{"compound": "wurtzite MgTe", "space_group": "P63mc", "system": "+4.5% biaxial strain in the (10-10) plane, other dimensions held", "method": "PBEsol", "lowest q = 0 optical phonon frequency ν_opt (minus sign if imaginary) [cm^-1]": 42.47, "one-third of the trace of the high-frequency dielectric tensor": 5.591}